Computed values

LiSiNO in Pca21, -2.4% uniaxial strain along [010]
functional: GGA-PBE
maximum distance from N to its first-shell neighbors: 1.775 angstrom
average Poisson strain: 0.392 %

Hf3Zr2N5 in R-3m, rhombohedral, pressurized to 4 GPa
functional: r²SCAN
relative volume variation: -1.404 %

IrCoSi4 in P4/mmm, tetragonal
functional: SevenNet-l3i5 (machine-learned potential)
remark: doubtful: it relaxed to a cell whose proportions differ from the given one's by over 8%
Voigt–Reuss–Hill shear modulus: 32.70 GPa
Young's modulus (Voigt–Reuss–Hill average): 91.84 GPa
C11: 172.5 GPa
C12: 147.4 GPa
C13: 150.2 GPa
C33: 214.9 GPa

Ta2NbP3 in P-6, hexagonal
functional: GGA-PBE
density of states N(E) averaged over approximately E_F ± 0.2 eV: 0.402 states/eV per atom